Crystal & Symmetry & Case & Method & Remark & Result & experimental value \\
\hline
Cu & - & (110) film, thickness of about 10 Å, with substitution of the outermost Cu by Fe & PBEsol & - & mean distance to the nearest neighbour 2.488 Å; height between the outermost atoms 8.762 Å; distance from a replaced site to the nearest atom of the rest of the film 2.473 Å & - \\
TiCuAl$_{4}$ & P4/nmm, No. 129 & (100) facet, 6.1 Å thick film & PBE & - & density of states within about 0.2 eV of the Fermi level 0.799 states/eV per atom & - \\
hcp Ge & P6$_{3}$/mmc, No. 194 & (0001) facet, 7.5 Å thick film & r2SCAN & - & surface energy 0.52 J/m2 & Ge (Fd-3m): surface energy 1.06 J/m² ({111} implied) \\
AuCu$_{3}$Sn$_{4}$ & C2/m, No. 12 & - & PET-OMat-S (machine-learned potential) & - & formation energy -0.07 eV/atom & - \\
ZrMoP$_{2}$ & P$\bar{6}$m2, No. 187 & (11$\bar{2}$0) facet, 6.6 Å thick film & PBE & - & calculated band gap 0.00 eV & - \\
LiPd & P$\bar{6}$m2, No. 187 & (11$\bar{2}$0) facet, 5.5 Å thick film & PBEsol & - & work function 3.77 eV & - \\
PbBr2 & P63mc & sheet, 3 layers & HSE03 & doubtful & electron affinity 4.17 eV & - \\
TiGeSi$_{2}$N$_{4}$O$_{2}$ & P1, No. 1 & - & PBEsol & - & volume 13.5 Å³/atom & - \\
spinel Zn$_{2}$SnO$_{4}$ & - & - & MACE-MPA-0 (machine-learned potential) & - & shear modulus (Hill average) 48.62 GPa; Young's modulus (Hill average) 131.9 GPa; elastic constant C11 189.6 GPa; elastic constant C12 134.1 GPa; elastic constant C44 70.81 GPa; Poisson's ratio (Hill average) 0.356 & - \\
Cu$_{3}$Zn & R$\bar{3}$m, No. 166 & (11$\bar{2}$0) facet, 7.6 Å thick film & LDA & - & work function 4.58 eV & - \\
YPtGa$_{3}$ & I$\bar{4}$m2, No. 119 & (100) facet, 6.1 Å thick film & PBEsol & - & calculated band gap 0.00 eV & - \\
Ge2N2O & Cm & - & PBE & - & lattice constant a 5.850 Å; lattice constant b 9.460 Å; lattice constant c 5.193 Å & - \\